Task: estimate the r2SCAN with HSE06 band edges result for Fe on Zn's site in zinc-blende ZnS in F-43m (remark: less sure for a partly filled d or f shell; the host's gap may be too narrow; this method missed its lab check).
Answer: transition level above valence band (+1/0) 1.08 eV, transition level below conduction band (+1/0) 2.30 eV, transition level above valence band (0/-1) 2.87 eV and transition level below conduction band (0/-1) 0.50 eV
As measured, ZnS (phase not stated) has a defect level above the valence band of 1.75 eV (for Fe, single donor (0/+)) and a defect level above the valence band of 2.01 eV (for Fe, donor (0/+), substitutional on cation site).

Task: estimate the r2SCAN+rVV10 with HSE06 band edges + a hydrogenic model with r2SCAN's band mass result for a bromine atom occupying a tellurium lattice site (Br(Te)) in Bi₃SbTe₆ in #166 (an ordered alloy, on the 3a site with 6 Bi neighbours at a mean 3.26 Å) (remark: spin-orbit coupling matters here, and is left out; this method missed its lab check).
Answer: transition level above valence band (+1/0) 0.70 eV and transition level below conduction band (+1/0) 0.00 eV

Task: estimate the DD-RSH-CAM result for interstitial As in HfSiO4 in I41/amd (remark: a lower state may be missing; the carriers may be the host's own; a charge may not be stable; this method missed its lab check).
Answer: transition level above valence band (-3/-5) 8.44 eV and transition level below conduction band (-3/-5) 0.45 eV

Task: estimate the DFT-HSE06 result for a vacancy of Si next to interstitial F in 4H-SiC in P63mc (on the hexagonal site of Si, net spin 0 μB at charge +1 and 1 μB at charge 0) (remark: the same atoms are lower as another defect; the spin is unsure).
Answer: transition level above valence band (+1/0) 0.28 eV and transition level below conduction band (+1/0) 2.86 eV

Task: estimate the DFT-HSE06 result for a gold atom occupying a boron lattice site (Au(B)) in c-boron nitride (remark: not converged with the cell's size; spin-orbit coupling matters here, and is left out; less sure for a partly filled d or f shell; the host's gap may be too narrow).
Answer: transition level above valence band (-1/-2) 3.65 eV and transition level below conduction band (-1/-2) 2.14 eV

Q: What does DFT-r2SCAN give for a defect pair of a germanium atom occupying an aluminum lattice site and a germanium atom occupying an aluminum lattice site (Ge(Al)–Ge(Al)) in sapphire (aluminum oxide) (in its lowest form at each charge) (remark: the pair may not be bound; its two charges lie on unlike sites or axes; not checked against measurements)?
A: The transition level above valence band (0/-2) is 5.26 eV, the pressure coefficient of the transition level's height above the valence band (0/-2) is 37 meV/GPa and the pressure coefficient of the transition level's depth below the conduction band (0/-2) is 13 meV/GPa.

Q: What does DFT-r2SCAN give for a defect pair of a lutetium atom occupying a hafnium lattice site and a copper interstitial defect (Lu(Hf)–Cuᵢ) in baddeleyite-type hafnia (in its lowest form at each charge) (remark: not checked against measurements)?
A: The transition level above valence band (+2/+1) is 0.54 eV, the pressure coefficient of the transition level's height above the valence band (+2/+1) is -1 meV/GPa and the pressure coefficient of the transition level's depth below the conduction band (+2/+1) is 7 meV/GPa.

Q: What does DD-RSH-CAM give for a silver atom occupying an yttrium lattice site (Ag(Y)) in YAG (yttrium aluminum garnet) (remark: less sure for a partly filled d or f shell; the host's gap may be too wide)?
A: The transition level above valence band (+1/0) is 2.03 eV, the transition level below conduction band (+1/0) is 6.05 eV, the transition level above valence band (0/-1) is 2.47 eV, the transition level below conduction band (0/-1) is 5.61 eV, the transition level above valence band (-1/-2) is 3.74 eV and the transition level below conduction band (-1/-2) is 4.34 eV.

Q: What does r2SCAN with HSE06 band edges give for a boron interstitial defect (Bᵢ) in dysprosia in #206 (remark: a lower state may be missing; the host's gap may be too narrow; 4f levels left out)?
A: The transition level above valence band (0/-2) is 4.90 eV and the transition level below conduction band (0/-2) is 0.55 eV.

Task: estimate the HISS result for an arsenic atom occupying an oxygen lattice site (As(O)) in c-indium(III) oxide (net spin 1 μB at charge +4 and 0 μB at charge +3) (remark: it has rearranged away from the named sites; one charge is never the lowest (negative U); this method missed its lab check).
Answer: transition level above valence band (+4/+3) 1.90 eV and transition level below conduction band (+4/+3) 1.65 eV

Task: estimate the DFT-HSE06 result for Rh on Zr's site in HfZrO4 in P21 (an ordered alloy) (remark: less sure for a partly filled d or f shell; a charge may not be stable; the host's gap may be too narrow).
Answer: transition level above valence band (+2/+1) 0.44 eV and transition level below conduction band (+2/+1) 5.29 eV

Task: estimate the DFT-r2SCAN result for rhodium interstitial in amorphous Al₃O₃N (mean over cells' lowest sites) (remark: not checked against measurements; a learned potential made the glass).
Answer: transition level above valence band (+3/+2) 0.18 eV, transition level above valence band (+2/+1) 0.91 eV, transition level above valence band (+1/0) 2.17 eV and transition level above valence band (0/-1) 2.46 eV